First-principles data

interstitial H₂ molecule in a-InGaZnO of composition In:Ga:Zn = 3:1:2 by HSE (remark: a learned potential made the glass; not checked against measurements) → standard deviation over void-adjacent sites of the lowest single-step barrier for H₂ dissociation into a metal-bound H and a hydroxyl in charge state 0 0.24 eV, standard deviation σ over sites neighbouring voids of the smallest energy barrier for H₂ to reach another site in one jump in the 0 charge state 0.46 eV
electron-impact ion-pair formation from gas-phase GeClI giving GeI⁺ and Cl⁻ by B2GP-PLYP-D3(BJ)//ωB97X-D3(BJ) (remark: not checked against measurements) → thermochemical reaction threshold ΔE(0 K) 7.55 eV
a-GaZnO (Ga:Zn = 1:2), O atom (bonded to 1 Ga and 2 Zn at 1.86 to 2.00 Å), quenched, defect-free, sample ID 2 by LAK on r2SCAN geometries (remark: such values missed their lab check; a learned potential made the glass; the sign means little, as η is near 1) → oxygen-17 quadrupolar coupling C_Q 4.25 MHz
wurtzite gallium nitride (P6₃mc), Fe_Ga–v_Ga pair, charge -2, spin 3, about C1 symmetry, nucleus: Ga with 4 N at 1.90 to 1.96 Å, 3.17 Å from the atom with the most spin by DD-PBE0 on HSE06 geometries → CQ(⁶⁹Ga) -16.6 MHz, net spin within the atom's Voronoi cell 0.006 electrons
clean W(110), ordered monolayer of the sulfonic acid C4H10O3S (R-SO3H → RSO3* + ½ H2, R = butyl), 3.54 molecules/nm², 1 per cell by r2SCAN+rVV10 on rev-vdW-DF2 geometries (remark: not checked against measurements) → average reaction energy per adsorbate (uncoated surface and gas as reference, negative = favourable) -2.88 eV, Φ_bare 5.02 eV
gallium phosphide (F-43m), substitutional S on the P site at the (111) intrinsic stacking fault, +1 charge state, referenced to the corresponding bulk site on the energetically favored side of the polar fault by PBEsol on rescaled r2SCAN geometries (VASP) (remark: not checked against measurements; uncertain by about 0.005 eV from the potential step across the fault) → E_site (hexagonal stacking, 0.4 Å from the fault midplane toward the anion face) -0.012 eV, relative energy of the site with local hexagonal stacking 2.8 Å from the fault midplane on the cation-face side -0.010 eV
clean Ru(0001), (benzene)(1,3-cyclohexadiene)ruthenium adsorbed on a full inhibitor layer of acetic acid (bound by AcOH → C2H3O2* + ½ H2; 7.6 per nm²), less one molecule per cell,, 1.57 nm² surface unit cell by transition-state theory on optB88-vdW//r2SCAN+rVV10 (remark: not checked against measurements; with estimated vibrations) → log10 of the rate coefficient for molecular desorption in s⁻¹ at 150 °C 11.3, log10 of the rate coefficient for molecular desorption in s⁻¹ at 250 °C 12.6
fifth intermediate in the aqueous cleavage of the Si-N bond of Si(NH2)3-NHSi(OH)3 (a cluster model of silicon nitride) by water (helped by H3PO4), 3 further explicit waters, etchant at 1 mol/L, associative path; at this point: adduct by B3LYP-D4/C-PCM → distance between the central Si and the leaving N 1.792 Å
CH₃NC(CH₃)NCH* → CH₂NC(CH₃)NCH* + H* on Al/Co-terminated CoAl(110) by r2SCAN+rVV10//rev-vdW-DF2 (remark: the same calculation in rev-vdW-DF2 missed its lab check; the slab's lower magnetic state isn't used) → Ea from the adsorbed reactant 0.60 eV
an O vacancy holding one H in amorphous In-Ga oxide (In:Ga = 1:5), mean over sites by DD-PBE0 (remark: a learned potential made the glass; not checked against measurements; leaves out levels buried in the valence band, so may be too shallow; some of its traps are shallow in r2SCAN, and may ionise in a larger cell) → filled KS defect level vs. CBM, q = -1 -2.46 eV
reaction 5 Al(N(CH3)2)3(g) + Ti(N(CH3)2)2Cl2(g) → Al3Ti(s) + 2 AlCl(g) + 17 CH3NCH2(g) + 17/2 H2(g) by optB88-vdW//rev-vdW-DF2 (remark: this method missed its lab check, putting depositions too far uphill) → ZPE-uncorrected reaction energy (electronic energies only) 27.73 eV, reaction Gibbs energy at 200 °C with all gaseous species at partial pressures of 1 bar 9.35 eV, reaction Gibbs energy at 300 °C with all gaseous species at partial pressures of 1 bar 6.16 eV, reaction Gibbs energy at 400 °C with all gaseous species at partial pressures of 1 bar 2.96 eV
CF₄ on TiN(111) with surface NH groups at full coverage in the next nitrogen lattice positions, molecularly adsorbed at 1.08 per nm² by r2SCAN+rVV10 (remark: an idealized termination) → d_min(F_ads···H_surf), nonbonded 2.59 Å, largest change in carbon-fluorine bond length on adsorption 0.000 Å
monoclinic HfO2 (P21/c), Mg on Hf's site, net spin 1 μB at charge -1 and 0 μB at charge -2 by HSE (remark: one charge is never the lowest (negative U)) → (-2/-1) thermodynamic transition level above the valence band edge 1.05 eV, (-2/-1) thermodynamic transition level below the conduction band edge 4.67 eV
a free-standing (-111) film of 5 cation layers cut from monoclinic (P21/c) ZrO2, with 4 × (O replaced by NH) on each face per 44 Å² cell by r2SCAN+rVV10 (remark: not checked against measurements) → cation interlayer distance d_1,2, counted from the surface and averaged over the two sides of the slab 3.143 Å, cation interlayer distance d_2,3, counted from the surface and averaged over the two sides of the slab 3.178 Å
amorphous Ga₂O₃ (a-Ga₂O₃), O atom (bonded to 3 Ga at 1.88 to 1.96 Å), quenched, defect-free, sample ID 3 by HSE06 on r2SCAN geometries (remark: such values missed their lab check; a learned potential made the glass) → oxygen-17 quadrupolar coupling C_Q 6.29 MHz
amorphous indium gallium zinc oxide with an atomic ratio of In:Ga:Zn = 10:1:1, O atom (neighbours In at 2.16 Å (which has 6 O), In at 2.19 Å (5 O), In at 2.21 Å (5 O), In at 2.41 Å (6 O); 1.77 Å from the defect) at an O vacancy (charge +2; the missing O was bonded to 3 In; nearest metals In at 1.7 Å, In at 2.3 Å, In at 2.4 Å, In at 3.1 Å and In at 3.3 Å), smeared by 1 eV, energy axis anchored to the peak position measured for ZnO by r2SCAN with a full core hole (remark: such values missed their lab check; a learned potential made the glass; includes a lasting rearrangement of the glass) → photon energy at which the O K-edge absorption cross section first reaches 0.25 Mb 531.32 eV, spectral centroid Ec of the oxygen K-edge absorption in the range 528 to 548 eV 537.97 eV, O K-edge XAS peak position (1st of 2 peaks) 533.0 eV, absorption peak position E_peak at the O K edge (peak 2 of 2) 536.2 eV
regular network O atom close to the interface of amorphous HfO₂ on amorphous InGa₃Zn₂O₈, 2.0 Å into the amorphous HfO2 from interface 1, total charge +1, reaction: O-H → H on another O, sought towards the channel's middle by r2SCAN + transition-state theory with a kT/h prefactor (remark: one path at one site in one model; the products have a lower arrangement; not checked against measurements) → log10(k_reverse [s⁻¹]) at 125 °C, incl. ZPE 3.1, log10(k_reverse [s⁻¹]) at 400 °C, incl. ZPE 7.3
substitutional V on the S site in freestanding monolayer 2H-WS₂ by r2SCAN+rVV10+SOC (remark: such values missed their lab check) → (0/+1) thermodynamic transition level above the valence band edge 0.11 eV, (0/+1) thermodynamic transition level below the conduction band edge 1.61 eV, vacuum-referenced (+1/0) charge transition level -5.62 eV, (-1/0) thermodynamic transition level above the valence band edge 1.54 eV, (-1/0) thermodynamic transition level below the conduction band edge 0.18 eV, vacuum-referenced (0/-1) charge transition level -4.19 eV
Gd-substituted wurtzite Ga₀.₇₅Sc₀.₂₅N (12.5% cation-site substitution), zero pressure, one Ga₃₀Sc₁₂Gd₆N₄₈ SQS by r²SCAN (remark: the same calculation in r2SCAN+rVV10 missed its lab check) → ordinary component of the high-frequency dielectric tensor, E ⊥ c 5.95, ε∞,∥ 6.12
gas-phase dissociative electron attachment e⁻ + SnMe2Et → SnMeEt + CH3⁻ by PBE0-D3(BJ)//ωB97X-D3(BJ) (remark: not checked against measurements) → thermochemical reaction threshold ΔE(0 K) 1.77 eV
gas-phase reaction CH3CH(CH3)NC(CH3)NC(CH3)CH3 → CH3C(CH3)NC(CH3)NH + CH3CHCH2 by transition-state theory on PBE0-D3(BJ) with Lindemann falloff (remark: the same calculation in ωB97M-V missed its lab check on main-group rates) → log10(k/s⁻¹) at 300 °C and 100 Pa N₂ -10.7
clean Mo(110), reaction MoO2(acac)2 → C10H13MoO6* + H* (by C-H scission; MoO2(acac)2 = bis(acetylacetonato)dioxomolybdenum) at a full inhibitor layer of butanethiol (bound by BuSH → C4H9S* + ½ H2; 5.9 per nm²), less one molecule per cell,, 1.54 nm² surface unit cell by rev-vdW-DF2//r2SCAN+rVV10 (remark: not checked against measurements; a product has no bond to the surface, and might desorb) → energy of the adsorbed products relative to the separated reactants 0.23 eV
Ir(C₂H₄)* on Zn-precovered Ir(111), 9.7 Zn nm⁻², 1.03 nm² surface supercell by rev-vdW-DF2 (remark: this method missed its lab check on clean surfaces) → energy of formation from Ir(s), CH₄(g) and H₂(g) 1.25 eV, coverage-induced change in adsorption energy from the clean surface (positive if weaker) -0.87 eV
the reaction H2O* → OH* + H* on Si-terminated tetragonal MoSi2(112) precovered with 12.1 O per nm², 1.24 nm² cell by r2SCAN+rVV10//rev-vdW-DF2 (remark: the same calculation in rev-vdW-DF2 missed its lab check on clean surfaces' barriers; the layer has a lower arrangement that the search missed; the surface itself rearranges; may include a further rebuilding of the surface) → change in apparent activation energy relative to the clean surface, both measured from the gas phase -0.67 eV